When the reaction CH* → C* + H* on Rh(211) is calculated with RPBE//rev-vdW-DF2 (remark: not checked against measurements), the energy of reaction with all species adsorbed separately is -0.11 eV.
We ran PBEsol with a finer k-mesh on r2SCAN+rVV10 geometries on a shorted capacitor of polar (Pca21) Hf0.5Zr0.5O2 (001) between Al(111) electrodes (8 cation planes thick, ordered alloy, fcc Al strained to fit the film, abrupt single-domain model, polarization counted from cubic fluorite) (remark: the same calculation in HSE06 missed its lab check; the electrode is strained by up to 6.9%) and found that its electron barrier height for polarization directed away from the interface is 1.28 eV, its EC − EF at the interface that the polarisation points towards is 1.28 eV, its hole Schottky barrier height with polarization pointing away from the interface is 2.74 eV and its hole barrier height for polarization directed toward the interface is 2.73 eV.
We ran a collision-limit estimate on ωB97M(2)//PBE0-D3(BJ) on the gas-phase reaction Zn(SiCl3)Cl → ZnCl + SiCl3 (remark: not checked against measurements) and found that its log10(k∞,max/s⁻¹) at 200 °C is -14.7, its log10(k∞,max/s⁻¹) at 300 °C is -8.9 and its log10(k∞,max/s⁻¹) at 400 °C is -4.8.
When an O atom (bonded to 1 In, 1 Ga and 1 Zn at 1.78 to 2.06 Å) in underdense amorphous InGaZnO4 of density 4.75 g/cm³ (undefected host, quenched structure no. 1) is calculated with r2SCAN with semicore states (remark: such values missed their lab check; a learned potential made the glass), the ¹⁷O quadrupole coupling C_Q (eQV_zz/h) is 4.60 MHz.
We ran HSE06 on r2SCAN+rVV10 geometries on an anatase TiO2/SiO2 (001) superlattice (layers alternately 1 and 1 cation planes thick, unstressed cell, SG I-4m2) (remark: not checked against measurements) and found that its computed electronic band gap is 3.65 eV.
We ran r2SCAN on r2SCAN+rVV10 geometries on an N atom (in C8H18N2W; bonded to C and W; one of 2 alike) of the adsorbed product of the step O-H* + O-W(NtBu)2(NMe2)* → (O)2W(NtBu)2* + HNMe2 (earlier: W(NtBu)2(NMe2)2 binds at O-H and loses NMe2 as HNMe2) on a-SiO2 functionalized with OH at 4.1 groups/nm² (surface concentration Γ = 0.69 nm⁻²) (remark: one small patch, and a learned potential made the glass; the surface is metastable, as it has a lower form; the product may have lower forms) and found that its N Bader charge (ground state) is -1.15 e, its q_Bader(N) with the core hole (hole charge included) is -1.05 e, its extra electrons in the adsorbate's Bader volumes with the core hole relative to the ground state (overestimate of charge transfer) is 0.23 and its initial-state N 1s CLS range over like atoms (max − min) is 0.11 eV.
We ran rev-vdW-DF2//r2SCAN+rVV10 on the reaction Mo(NtBu)2(NMe2)2 → Mo(NtBu)(NMe2)2* + NtBu* (Mo(NtBu)2(NMe2)2 = bis(tert-butylimido)bis(dimethylamido)molybdenum) at a full inhibitor layer of acetic acid (bound by AcOH → C2H3O* + O* + ½ H2; 3.9 per nm²) on clean Mo(110) (A = 1.54 nm² per cell) (remark: not checked against measurements; the inhibitors move aside, over an unknown barrier) and found that its reaction energy before product desorption, relative to the separated reactants is -0.45 eV.
We ran scalar-relativistic r2SCAN on an isolated pair of neutral Sn and Au atoms (lowest electronic state found) and found that its highest occupied molecular orbital energy at a separation of 0.4 Å is -3.02 eV, its highest occupied molecular orbital energy at a separation of 0.45 Å is -6.02 eV, its highest occupied molecular orbital energy at a separation of 0.5 Å is -6.35 eV, its highest occupied molecular orbital energy at a separation of 0.6 Å is -2.51 eV, its highest occupied molecular orbital energy at a separation of 0.7 Å is -3.21 eV and its highest occupied molecular orbital energy at a separation of 0.8 Å is -4.23 eV.